Crystal; System; Theory; Remark; Result
amorphous SiO2 with 4.1 F per nm²; "etch step (*O)SiF3 + COF2(g) → *OCOF + SiF4(g) (COF2 breaking the last Si-O back bond; once the site has reacted with 2 HF), at the Si that starts bonded to F at 1.56, F at 1.57, F at 1.57 and O at 1.60 Å, whose 1.60 Å bond breaks, 1.45 nm² cell"; HSE06-D3(BJ)//r2SCAN+rVV10 with a ωB97M-V cluster correction; "not checked against measurements; a better way to the gas may need less; one patch of a glass that a learned potential made; one site of one small amorphous model; the surface is metastable, as it has a lower form"; energy required to desorb the volatile reaction product 0.39 eV
clean In0.5Ga0.5As(110); "etch step *Ga + *AsH2 + HCl(g) → *Ga-Cl + AsH3(g) (HCl turning AsH2 into AsH3, with its Cl going to Ga; once the site has reacted with 2 HCl), periodic slab with a lateral area of 1.46 nm²"; r2SCAN+rVV10; "not checked against measurements; a better way to the gas may need less; includes a rearrangement after desorption; the alloy is an ordered stand-in"; energy required to desorb the volatile reaction product -0.39 eV
θ-TaN(0001) with 1 ML NH on the bulk-continuation N sites; reaction N-H* + Hf(NMe2)4 → N-Hf(NMe2)3* + HNMe2 (first ligand exchange), 0.89 nm² slab cell; rev-vdW-DF2//r2SCAN+rVV10; "not checked against measurements; includes a rearrangement after desorption; its electronic state is in doubt"; energy needed to release the adsorbed product into the gas phase -0.33 eV
hydroxylated monoclinic ZrO2 (-111) with a bridging OH density of 4.5 nm⁻²; reaction O-H* + Zr(NEt2)4 → O-Zr(NEt2)3* + HNEt2 (first ligand exchange), periodic cell with a 1.33 nm² cross section; RPBE//r2SCAN+rVV10; "not checked against measurements; includes a rearrangement after desorption"; energy change on desorption of the product molecule (adsorbed → gas) -1.41 eV
(111) surface of silicon with one H atop every top-layer Si atom; "etch step (*Si)SiBr3 + Br(g) → *Si• + SiBr4(g) (Br• breaking the last Si-Si back bond; once the site has reacted with 2 HBr), lateral cell area of 1.15 nm²"; rev-vdW-DF2//r2SCAN+rVV10; "not checked against measurements; its electronic state is in doubt; the path was followed in a higher electronic state"; energy of the desorbed gaseous product relative to its adsorbed state 0.38 eV
α-Al2O3(0001), hydroxylated, 15.3 bridging OH groups/nm²; reaction O-H* + CoCp(CO)2 → O-Co(CO)2* + CpH (first ligand exchange), 1.37 nm² slab cell; RPBE//r2SCAN+rVV10; "not checked against measurements; includes a rearrangement after desorption; other bonds change too"; energy needed to release the adsorbed product into the gas phase -2.03 eV
hydroxylated hexagonal La2O3(0001), with 10.0 OH per nm²; etch step *La + *OH + HF(g) → *La-F + H2O(g) (HF turning OH into H2O), periodic slab with a lateral area of 1.20 nm²; r2SCAN+rVV10; "not checked against measurements; a better way to the gas may need less; the surface has many forms, and lower ones may exist; the surface is metastable, as it has a lower form"; energy required to desorb the volatile reaction product 0.69 eV
amorphous AlOF model; ligand transfer F* + BBr3 → Br* + BFBr2, which hands Br to a top Al atom (originally bonded to 4 F and 2 O), lateral cell area of 1.39 nm²; ωB97M-V//r2SCAN+rVV10; "not checked against measurements; includes a rearrangement after desorption; one site of one small amorphous model; the starting site has a lower form"; energy of the desorbed gaseous product relative to its adsorbed state -0.32 eV
bare rutile SnO2(110) slab; "etch step *Sn + *OH + HBr(g) → *Sn-Br + H2O(g) (HBr turning OH into H2O; once the site has reacted with 1 HBr), periodic slab with a lateral area of 1.29 nm²"; HSE06-D3(BJ)//r2SCAN+rVV10; "not checked against measurements; a better way to the gas may need less; sensitive to the slab's thickness"; energy required to desorb the volatile reaction product 2.06 eV
bare tetragonal SrTiO3(001), TiO2-ended; "etch step *OH + *OH → *O + H2O(g) (H2O forming from OH and a neighbouring OH; once the site has reacted with 2 HCl), 1.21 nm² cell"; rev-vdW-DF2//r2SCAN+rVV10; "not checked against measurements; a better way to the gas may need less"; energy of the desorbed gaseous product relative to its adsorbed state 1.08 eV
chlorinated monoclinic HfO2(-111), with 9.2 Cl per nm²; ligand transfer Cl* + HCOOH → HCOO* + HCl, which hands HCOO to a top Hf atom (originally bonded to 4 O and 3 Cl), 1.31 nm² cell; ωB97M-V//r2SCAN+rVV10; "not checked against measurements; a far lower form of the product probably exists; includes a rearrangement after desorption; includes the strain of a crowded layer; the product has a lower form"; energy of the desorbed gaseous product relative to its adsorbed state -0.42 eV
Al(111) with 8.2×10¹⁴ F/cm² on its terrace; etch step *AlF + *F → AlF2(g) (the Al is an adatom, and takes F from the terrace), lateral cell area of 1.10 nm²; rev-vdW-DF2//r2SCAN+rVV10; "not checked against measurements; includes a rearrangement of the surface; other bonds change too; the open-shell product is less sure"; energy of the desorbed gaseous product relative to its adsorbed state 2.67 eV
pristine IrO2(110) surface; "etch step *Ir + *OH + HBr(g) → *Ir-Br + H2O(g) (HBr turning OH into H2O; once the site has reacted with 1 HBr), lateral cell area of 1.20 nm²"; RPBE//r2SCAN+rVV10; "not checked against measurements; a better way to the gas may need less"; energy of the desorbed gaseous product relative to its adsorbed state 1.49 eV
slab of AlN(10-10) with one OH adsorbed at each top-layer Al site and one H at each top-layer N site; etch step *Al + *NH + HCl(g) + H2O(g) → *Al-Cl + *NH-H + H2O(g) (HCl splitting its H-Cl bond over Al and NH, with H2O as the proton's relay), periodic slab with a lateral area of 0.93 nm²; r2SCAN+rVV10; "not checked against measurements; a better way to the gas may need less; the surface is metastable, as it has a lower form"; energy required to desorb the volatile reaction product 0.52 eV
adsorbate-free rutile-type TiO2(110); "etch step *OH + *OH → *O + H2O(g) (H2O forming from OH and a neighbouring OH; once the site has reacted with 2 HCl), lateral cell area of 1.15 nm²"; ωB97M-V//r2SCAN+rVV10; "not checked against measurements; a better way to the gas may need less; sensitive to the slab's thickness"; energy of the desorbed gaseous product relative to its adsorbed state 1.75 eV
bare wurtzite ZnO(10-10); "etch step *OH + *OH → *O + H2O(g) (H2O forming from OH and a neighbouring OH; once the site has reacted with 2 HBr), 1.34 nm² cell"; HSE06-D3(BJ)//r2SCAN+rVV10; "not checked against measurements; includes a rearrangement after desorption"; energy required to desorb the volatile reaction product 0.92 eV